Calculations on V_B in c-boron nitride (charge -2, spin 1/2, about C3v symmetry, nucleus: B with 4 N at 1.48 to 1.61 Å, 4.02 Å from the atom with the most spin, mean of 3 alike) with hybrid DFT (HSE06) (remark: in a test radical the isotropic part was over 25% off the all-electron value) yield an isotropic ¹¹B hyperfine coupling a of 0.22 MHz and an axial ¹¹B hyperfine coupling b (A∥ = a + 2b) of 0.71 MHz.